- β-AlIn0.5Ga0.5O3/β-Al0.5In0.5GaO3 on β-AlIn0.5Ga0.5O3(010): a dielectric-dependent hybrid+SOC conduction band offset of β-Al0.5In0.5GaO3 with respect to β-AlIn0.5Ga0.5O3 -0.164 eV, calculated energy gap of β-AlIn0.5Ga0.5O3 5.136 eV, calculated energy gap of β-Al0.5In0.5GaO3 4.693 eV
- ZnxCd1−xSe (x = 0.6875)/HgxCd1−xS (x = 0.3125) heterojunction, coherently strained to (001)-oriented InP: HSE06+SOC conduction band offset of Hg0.3125Cd0.6875S with respect to Zn0.6875Cd0.3125Se -0.699 eV, valence band offset of Zn0.6875Cd0.3125Se with respect to Hg0.3125Cd0.6875S 0.350 eV, calculated energy gap of Zn0.6875Cd0.3125Se 1.822 eV, calculated energy gap of Hg0.3125Cd0.6875S 1.474 eV
- CdxMg1−xSe (x = 0.25)/AlP1−xSbx (x = 0.875) heterojunction, coherently strained to (110)-oriented GaSb: HSE06+SOC (remark: this method failed a lab check: barrier for electrons) conduction band offset of AlP0.125Sb0.875 with respect to Cd0.25Mg0.75Se 0.701 eV
- Al0.8125Ga0.1875N/In0.3125Al0.4375Ga0.25N on GaN(0001): HSE06+SOC conduction band offset of In0.3125Al0.4375Ga0.25N with respect to Al0.8125Ga0.1875N -1.366 eV, calculated energy gap of Al0.8125Ga0.1875N 4.669 eV, calculated energy gap of In0.3125Al0.4375Ga0.25N 2.752 eV
- Ba0.5Sr0.5Zr0.25Ti0.75O3/LaAlxIn1−xO3 (x = 0.5) heterojunction, coherently strained to (001)-oriented SrTiO3: a dielectric-dependent hybrid+SOC (remark: this method failed a lab check: barrier for electrons) conduction band offset of LaAl0.5In0.5O3 with respect to Ba0.5Sr0.5Zr0.25Ti0.75O3 2.498 eV
- InxGa1−xAs (x = 0.3125)/AlAs1−xSbx (x = 0.5625) heterojunction, coherently strained to (110)-oriented GaP0.3125Sb0.6875: HSE06+SOC conduction band offset of AlAs0.4375Sb0.5625 with respect to In0.3125Ga0.6875As 0.916 eV, valence band offset of In0.3125Ga0.6875As with respect to AlAs0.4375Sb0.5625 0.015 eV, calculated energy gap of In0.3125Ga0.6875As 0.499 eV, calculated energy gap of AlAs0.4375Sb0.5625 1.431 eV
- KTaO3/SrZrxGe1−xO3 (x = 0.5) heterojunction, coherently strained to (001)-oriented KTaO3: a dielectric-dependent hybrid+SOC (remark: this method failed a lab check: barrier for electrons) conduction band offset of SrZr0.5Ge0.5O3 with respect to KTaO3 2.757 eV
- InP/In0.5Al0.5As0.5P0.5 heterojunction, coherently strained to (001)-oriented GaP0.5625Sb0.4375: HSE06+SOC conduction band offset of In0.5Al0.5As0.5P0.5 with respect to InP 0.497 eV, valence band offset of InP with respect to In0.5Al0.5As0.5P0.5 0.088 eV, calculated energy gap of InP 1.416 eV, calculated energy gap of In0.5Al0.5As0.5P0.5 2.001 eV